Calculated properties

DFT-PBEsol gives Ta4N3 [Fmmm] a density of states within about 0.4 eV of the Fermi level of 0.328 states/eV per atom.
optB88-vdW gives a Ga dopant on a Ge site (4-fold site) in BaGe3Ir [#107] (1/15 substitution) a density of states within about 0.4 eV of the Fermi level of 0.432 states/eV per atom.
r²SCAN+SOC gives a neutral S antisite on the Sn site (site 2 of 4) in S3Se2Sn4Te3 [#156] (calculated in a cell of 36 atoms) a density of states within about 0.4 eV of the Fermi level of 0.183 states/eV per atom.
DFT (r2SCAN) predicts that a neutral Al vacancy (8-fold site) in RuCu2Al3 [P4/mmm] (24-atom cell) (remark: doubtful) has a density of states within about 0.4 eV of the Fermi level of 0.268 states/eV per atom.
DFT-PBEsol gives Ti2VAu [P42/mmc] a density of states within about 0.4 eV of the Fermi level of 1.012 states/eV per atom.
hybrid DFT (HSE06) gives RbF2 [I4/mmm] a density of states within about 0.4 eV of the Fermi level of 0.808 states/eV per atom.
HISS gives a Zr dopant on a W site (site 3 of 3) in AlTa6W5 [#12] (1/10 substitution) a density of states within about 0.4 eV of the Fermi level of 0.575 states/eV per atom.
DFT-PBEsol predicts that a Co dopant on a Fe site in Fe2RbTe3 [#20] (1/8 substitution) (remark: doubtful: it relaxed to a cell whose proportions differ from the given one's by over 8%) has a density of states within about 0.4 eV of the Fermi level of 0.757 states/eV per atom, a spin polarisation near the Fermi level of 5.89 %, a net spin moment of the cell of 1.791 μB and a largest spin moment on one atom of 2.299 μB.